Calculations on gaseous Rh(C5Me5)(C2H4) (name: (ethylene)(pentamethylcyclopentadienyl)rhodium) with ωB97M-V//ωB97X-D3(BJ) yield a Rh 4d contribution to the orbital occupied by the extra electron at the optimized anion geometry of 52 %, a C 2p contribution to the orbital occupied by the extra electron at the optimized anion geometry of 34 %, a H 1s contribution to the orbital occupied by the extra electron at the optimized anion geometry of 5 %, a Rh 5s contribution to the orbital occupied by the extra electron at the optimized anion geometry of 5 % and an RMS radius of the excess-electron orbital in the relaxed anion of 1.9 angstrom. Calculations on gaseous RhMe(CO)2 (name: dicarbonyl(methyl)rhodium) with ωB97M-V//ωB97X-D3(BJ) yield a Rh 4d contribution to the orbital occupied by the extra electron at the optimized anion geometry of 32 %, a C 2p contribution to the orbital occupied by the extra electron at the optimized anion geometry of 28 %, a C 2s contribution to the orbital occupied by the extra electron at the optimized anion geometry of 13 %, a Rh 5s contribution to the orbital occupied by the extra electron at the optimized anion geometry of 10 %, an O 2p contribution to the orbital occupied by the extra electron at the optimized anion geometry of 7 % and an excess-electron MO fraction outside the free atoms' occupied AO shells (optimized anion) of 10 %.